First-principles data

When a selenium-for-molybdenum substitution in cubic BaMoO3 (with 25% selenium) is calculated with PBEsol+DMFT, the max. long-lived d moment (PM state) is 0.914 μB and the maximum short-time (τ = 0) d-shell moment is 1.897 μB.
When Sn substituting for Sb in Mn2Ni9Sb in P4/mmm (1 in 4) is calculated with PBEsol+DMFT, the max. long-lived d moment (PM state) is 3.402 μB and the maximum short-time (τ = 0) d-shell moment is 3.593 μB.
We ran PBEsol+DMFT on the (10-10) face of trigonal rubidium iron molybdenum oxide (RbFeMo2O8) in #147 (14.8 Å slab) (remark: not the ground state) and found that its max. long-lived d moment (PM state) is 4.637 μB and its maximum short-time (τ = 0) d-shell moment is 4.675 μB.
We ran PBEsol+DMFT on a (100)-oriented tetragonal LaCoBN surface in #129 (12.9 Å slab) and found that its max. long-lived d moment (PM state) is 0.230 μB, its maximum short-time (τ = 0) d-shell moment is 1.425 μB and its mass enhancement factor is 1.228.
We ran PBEsol+DMFT on a neutral fluorine interstitial in orthorhombic tantalum tungsten vanadium sulfide (Ta2WVS8) in #25 (24 atoms/cell) and found that its max. long-lived d moment (PM state) is 1.334 μB and its maximum short-time (τ = 0) d-shell moment is 2.087 μB.
We ran PBEsol+DMFT on Ir3RuO8 in Immm and found that its max. long-lived d moment (PM state) is 0.285 μB, its maximum short-time (τ = 0) d-shell moment is 1.425 μB and its mass enhancement factor is 1.119.
We ran PBEsol+DMFT on the (10-10) surface of CrRhAs in P-62m (16.6 Å film) (remark: not the ground state) and found that its max. long-lived d moment (PM state) is 4.244 μB and its maximum short-time (τ = 0) d-shell moment is 4.345 μB.
When a neutral Mg vacancy (next to 12 Mg) in Mg14MnBi in P-6m2 (32-atom cell) is calculated with PBEsol+DMFT, the max. long-lived d moment (PM state) is 3.590 μB and the maximum short-time (τ = 0) d-shell moment is 3.683 μB.
We ran PBEsol+DMFT on a neutral aluminum antisite on the zirconium site in rhombohedral Zr2VAl3 intermetallic in #166 (24 atoms/cell) and found that its max. long-lived d moment (PM state) is 0.832 μB and its maximum short-time (τ = 0) d-shell moment is 2.115 μB.
We ran PBEsol+DMFT on rhombohedral TiCoPtGa intermetallic in #160 and found that its max. long-lived d moment (PM state) is 1.261 μB and its maximum short-time (τ = 0) d-shell moment is 1.668 μB.
When a nickel-for-cobalt substitution in cubic ScHfRuCo intermetallic in #216 (1-in-8 replacement) is calculated with PBEsol+DMFT, the max. long-lived d moment (PM state) is 0.317 μB and the maximum short-time (τ = 0) d-shell moment is 1.455 μB.
We ran PBEsol+DMFT on the (010) face of orthorhombic MnPt6Zn5 intermetallic in #65 (12.0 Å slab) (remark: not the ground state) and found that its max. long-lived d moment (PM state) is 3.821 μB and its maximum short-time (τ = 0) d-shell moment is 3.932 μB.
We ran PBEsol+DMFT on the (100) face of tetragonal lutetium iron germanide (LuFe4Ge2) in #136 (7.0 Å slab) and found that its max. long-lived d moment (PM state) is 1.889 μB and its maximum short-time (τ = 0) d-shell moment is 2.397 μB.
We ran PBEsol+DMFT on tetragonal CoPt3Ni4 intermetallic in #123 and found that its max. long-lived d moment (PM state) is 1.501 μB and its maximum short-time (τ = 0) d-shell moment is 1.842 μB.
We ran PBEsol+DMFT on orthorhombic vanadium gallium oxide (VGa2O4) in #74 and found that its max. long-lived d moment (PM state) is 2.897 μB and its maximum short-time (τ = 0) d-shell moment is 2.983 μB.
We ran PBEsol+DMFT on CoNi2AuN in P2/m and found that its max. long-lived d moment (PM state) is 1.176 μB and its maximum short-time (τ = 0) d-shell moment is 1.679 μB.
When monoclinic ordered Ta0.5Nb0.5As in #7 is calculated with PBEsol+DMFT, the max. long-lived d moment (PM state) is 0.059 μB and the maximum short-time (τ = 0) d-shell moment is 1.727 μB.
We ran PBEsol+DMFT on the neutral gold vacancy (site 2 of 5) in tetragonal MgMnAu14 intermetallic in #123 (32 atoms/cell) and found that its max. long-lived d moment (PM state) is 3.955 μB and its maximum short-time (τ = 0) d-shell moment is 4.027 μB.
We ran PBEsol+DMFT on the (11-20) surface of MoRu2Co in P-6m2 (8.1 Å film) and found that its max. long-lived d moment (PM state) is 1.260 μB, its maximum short-time (τ = 0) d-shell moment is 1.808 μB and its mass enhancement factor is 2.018.
We ran PBEsol+DMFT on tetragonal V3FePt12 intermetallic in #123 and found that its max. long-lived d moment (PM state) is 2.828 μB and its maximum short-time (τ = 0) d-shell moment is 2.966 μB.
When wolframite-type InNbO4 is calculated with PBEsol+DMFT, the max. long-lived d moment (PM state) is 0.017 μB and the maximum short-time (τ = 0) d-shell moment is 1.354 μB.
When a bromine-for-selenium substitution in monoclinic FeTeSe in #10 (1-in-8 replacement) is calculated with PBEsol+DMFT, the max. long-lived d moment (PM state) is 0.328 μB and the maximum short-time (τ = 0) d-shell moment is 1.670 μB.
When an antimony-for-iron substitution (next to 8 Fe) in D03 Fe3Ge (1-in-24 replacement) is calculated with PBEsol+DMFT, the max. long-lived d moment (PM state) is 2.456 μB and the maximum short-time (τ = 0) d-shell moment is 2.684 μB.
We ran PBEsol+DMFT on the (100) face of tetragonal iron titanium silicide (FeTi2Si2) in #127 (12.0 Å slab) and found that its max. long-lived d moment (PM state) is 1.224 μB, its maximum short-time (τ = 0) d-shell moment is 2.129 μB and its mass enhancement factor is 2.230.
We ran PBEsol+DMFT on orthorhombic ordered Ba0.5Sr0.5LaVO4 in #38 and found that its max. long-lived d moment (PM state) is 1.880 μB and its maximum short-time (τ = 0) d-shell moment is 2.133 μB.
We ran PBEsol+DMFT on FeCo6Ni5 in Immm and found that its max. long-lived d moment (PM state) is 1.942 μB and its maximum short-time (τ = 0) d-shell moment is 2.441 μB.
We ran PBEsol+DMFT on the (100) face of tetragonal potassium manganese antimonide (KMnSb) in #129 (9.1 Å slab) (remark: not the ground state) and found that its max. long-lived d moment (PM state) is 3.804 μB and its maximum short-time (τ = 0) d-shell moment is 3.900 μB.
We ran PBEsol+DMFT on an arsenic-for-aluminum substitution in cubic MnAl intermetallic in #221 (1-in-16 replacement) and found that its max. long-lived d moment (PM state) is 2.477 μB and its maximum short-time (τ = 0) d-shell moment is 2.919 μB.
When rhombohedral NiAg2Cu5 intermetallic in #160 is calculated with PBEsol+DMFT, the max. long-lived d moment (PM state) is 0.317 μB and the maximum short-time (τ = 0) d-shell moment is 1.012 μB.
When tetragonal tungsten ruthenium silicide (WRu5Si4) in #123 is calculated with PBEsol+DMFT, the max. long-lived d moment (PM state) is 0.048 μB and the maximum short-time (τ = 0) d-shell moment is 1.445 μB.
We ran PBEsol+DMFT on Sc5RhGa4 in P4/mmm and found that its max. long-lived d moment (PM state) is 0.065 μB, its maximum short-time (τ = 0) d-shell moment is 1.212 μB and its mass enhancement factor is 1.019.
We ran PBEsol+DMFT on monoclinic Cs2NbBr2I4 in #12 and found that its max. long-lived d moment (PM state) is 0.983 μB and its maximum short-time (τ = 0) d-shell moment is 1.727 μB.